[HSE06 on r2SCAN geometries] amorphous In2O3, O atom (bonded to 3 In; 3.37 Å from the defect) at an O vacancy holding two H (charge 0; as two H on metals; the missing O was bonded to 4 In; nearest metals In at 2.0 Å, In at 2.1 Å, In at 2.9 Å, In at 3.2 Å and In at 3.6 Å) (remark: such values missed their lab check; a learned potential made the glass; the structure isn't a minimum in HSE06): electric quadrupole coupling constant C_Q of the O-17 nucleus = 6.31 MHz
[optB88-vdW//r2SCAN+rVV10] hydroxylated wurtzite ZnO(0001), with 5.6 bridging OH per nm², reaction O-H* + HfCl4 → O-HfCl3* + HCl, 1.08 nm² cell (remark: not checked against measurements; other bonds change too; the polar slab has an unscreened field): energy of the adsorbed products relative to the separated reactants = -2.81 eV, energy of the separated products relative to the separated reactants = -2.05 eV, energy cost of desorbing the volatile by-product = 0.77 eV
[DFT (PBEsol)] Ge(100)-(2×1), with one OH and one H on each dimer, and every OH on the same side of the row, band of the rock of CH3 bonded to C (mixed with the rock of CH3 bonded to N; the highest in wavenumber of 3 such; 4 modes per cell) at the reacting site after the step O-H* + Hf(NEtMe)4 → O-Hf(NEtMe)3* + HNEtMe, 1.3 nm² cell (remark: not checked against measurements; the product may have lower forms; rough, from few k-points): integrated IR absorption intensity per cell, summed over both in-plane polarisations = 29 km/mol
[r2SCAN ΔSCF] monoclinic HfO2 (P21/c), As on Hf's site, charge -1, atom: O with 1 As at 1.87 Å and 2 Hf at 2.11 to 2.12 Å, 1.9 Å from the defect (remark: such values missed their lab check): O 1s core-level shift relative to the same site in the perfect crystal = 0.41 eV, O 1s binding energy minus its site-averaged value in the defect-free lattice = 0.16 eV, initial-state contribution to the O 1s core-level shift relative to the same site in the perfect crystal = 0.51 eV, final-state relaxation contribution to the O 1s BE shift from the perfect-lattice value at the same site = -0.10 eV
[scalar-relativistic PBE0] an isolated pair of neutral In and Sb atoms, lowest electronic state found, head-on collision, by centre-of-mass energy (remark: not checked against measurements): r_min(E = 1 eV) = 2.127 angstrom, r_min(E = 3 eV) = 1.988 angstrom, r_min(E = 10 eV) = 1.762 angstrom, r_min(E = 30 eV) = 1.514 angstrom, r_min(E = 100 eV) = 1.234 angstrom, r_min(E = 300 eV) = 0.991 angstrom
[RPBE] β-WB (Cmcm) (remark: not checked against measurements): total Fermi surface area, summed over both spins = 42.7 Å⁻², average Fermi velocity = 7.51 ×10⁵ m/s, Fermi-level DOS per atom = 0.426 states/(eV atom)
[r2SCAN+rVV10] Ge-substituted Pca2₁ Hf0.5Zr0.5O2, 6.25% of cation sites, (111) film, -1% biaxial strain, one Hf15Zr15Ge2O64 SQS: mean Z* of Ge = 4.43 e, mean Z* of Hf = 5.23 e, mean Z* of Zr = 5.31 e, mean Z* of O = -2.61 e
[r2SCAN with HSE06 band edges] zinc-blende Ge0.5Si0.5, point defect Mn(Si) (remark: a charge may not be stable; a further charge may be stable; this method missed its lab check): lowest stable charge state q = -2 e
[r2SCAN meta-GGA] In-Ga-Zn oxide (amorphous, 2:1:3 metal atomic ratio), O atom (bonded to 2 In, 1 Ga and 1 Zn; 2.63 Å from the defect) at interstitial H (charge -1; as H on metal; nearest metals Zn at 1.6 Å, Zn at 1.9 Å, Zn at 2.8 Å, Zn at 3.0 Å and In at 3.1 Å) (remark: not checked against measurements; a learned potential made the glass; the structure isn't a minimum in HSE06; usually not the lowest form at this charge; without the cell's charged background, about 0.2 eV higher per unit of positive charge; with the core hole its sign may differ): initial-state O 1s core-level shift (CLS) from the mean O binding energy in the defect-free film = 0.10 eV, defect-induced initial-state shift in the O 1s binding energy of the same atom = -0.06 eV
[rev-vdW-DF2] the reaction C2H6* → 2 CH3* on Ru(10-15) (remark: not checked against measurements): reaction energy for separately adsorbed reactants and products = -0.57 eV
[r2SCAN+rVV10] amorphous SiO2 surface with an OH density of 4.1 nm⁻², reaction MoF6 → MoF5* + F* at a full inhibitor layer of butylphosphonic acid (bound by BuPO3H2 + OH* → PC4H10O3* + H2O; 3.4 per nm²), less one molecule per cell,, slab cell with a surface area of 1.45 nm² (remark: not checked against measurements; one patch of a glass that a learned potential made; the slab has a lower form): energy of the adsorbed products relative to the separated reactants = -0.26 eV
[PBEsol ΔSCF on HSE06 geometries] amorphous SiO2 on amorphous InGaZnO4, O atom (bonded to 2 Si at 1.63 Å with an angle of 131°; 4.9 Å from the defect's centre; 5.5 Å into the amorphous SiO2 from the interface) at an O vacancy (charge 0; 3.0 Å into the amorphous SiO2 from the interface) in a stack (remark: atoms' shifts narrowly missed their lab check; one small model of the interface; includes this model's interface dipole): O 1s BE shift (reference: mean peak position inside the amorphous InGaZnO4, defect absent) = 1.43 eV, initial-state term of the O 1s XPS chemical shift, measured from the mean peak position within the amorphous InGaZnO4 layer of the model without the defect = -0.35 eV, screening contribution to the O 1s binding-energy shift with respect to the average inside the a-InGaZnO4 without the defect = 1.78 eV